Simulation summary

At the PBE0-D3(BJ) on r2SCAN+rVV10 geometries level, one N2 molecule in densified SiO2 glass (remark: not checked against measurements; the glass is a bond-switching model) shows an incorporation energy at the lowest-energy site (relative to the isolated gas species, negative if bound, median of 5 supercells) of 0.06 eV.